DFT results

crystal; system; theory; mean bond length from In to the ligand's carbonyl O [Å]; In–O(H) bond length (avg.) [Å]; average In–OH₂ bond length [Å]; number of H-bonds donated by the solute to the outer waters; count of accepted hydrogen bonds from outer-sphere water
aqueous [In(C5H7O2)(OH)(H2O)3]⁺; "octahedral, singlet, ligand bound by 2 carbonyl O; ligand, in any protonation state: acetylacetonate"; B3LYP-D4/C-PCM with 12 explicit outer waters; 2.174; 2.085; 2.238; 6; 5